- ZrN [Fm-3m], Na migration by the vacancy mechanism, on Zr's site, paired with a vacancy of Zr: r²SCAN (remark: not checked against measurements) solute-vacancy binding energy (positive if they attract) -0.02 eV
- NiAl [Pm-3m], Mo diffusing by the vacancy mechanism, substituting for Al, as a complex with a vacant Al site: optB86b-vdW on r²SCAN geometries (remark: not checked against measurements) solute-vacancy binding energy (positive if they attract) 0.32 eV